Calculations on the asymmetric (5 -1 2)/(2 -1 -1) GB with 56° misorientation in FeB-type TiSi with r2SCAN meta-GGA (remark: a lower structure may exist) yield a radius of the largest interstitial hole, to the nearest nucleus of 2.22 Å.
Calculations on the reactant complex of the gas-phase oxidative addition Mo(C6H6)(CO)2 + NH3 → MoH(C6H6)(NH2)(CO)2 (singlet) with ωB97X-D3(BJ) yield an entropy at 298 K and 1 bar relative to the separated reactants of -138.8 J/(mol K) and a total Hirshfeld charge on the first reactant's atoms of -0.22 e.